First-principles data

Calculations on WFeAl₄ (F222) with r²SCAN yield a crystal density of 6.66 g/cm^3, an atomisation energy per atom of 4.62 eV per atom and a N(E_F) of 0.269 per eV per atom.
With r2SCAN+U, we obtain for K₂NiO₃ (Cmcm) a crystal density of 2.90 g/cm^3.
Calculations on BaPb₂(PF₆)F₅ (P1̄) with r2SCAN+rVV10 yield a crystal density of 6.26 g/cm^3 and an atomisation energy per atom of 4.53 eV per atom.
With r²SCAN, we obtain for La₃TiSb₅ (P6₃/mcm) a crystal density of 7.05 g/cm^3, an E_compound − E_competing phases of -5 meV per atom, an atomisation energy per atom of 4.41 eV per atom and a N(E_F) of 0.31 per eV per atom.
Calculations on Sr3FeN3 (P63/m) with r²SCAN yield a crystal density of 4.52 g/cm^3, an E_compound − E_competing phases of -37 meV per atom, an atomisation energy per atom of 4.29 eV per atom and a N(E_F) of 0.03 per eV per atom.
When Bi2MoO6 (γ, Pca21) is measured, the density is 8.26 g/cm³ (observed density). Calculations on Bi₂MoO₆ (I4̄2m) with r²SCAN yield a crystal density of 7.19 g/cm^3, an E_compound − E_competing phases of 115 meV per atom and an atomisation energy per atom of 4.63 eV per atom.
Calculations on Cs9Cr2P4H5 (C2/m) with r2SCAN+rVV10 yield a crystal density of 3.70 g/cm^3 and an atomisation energy per atom of 2.39 eV per atom.
Calculations on NaBiF6 (R-3) with r²SCAN yield a crystal density of 4.58 g/cm^3, an E_compound − E_competing phases of -79 meV per atom and an atomisation energy per atom of 3.42 eV per atom.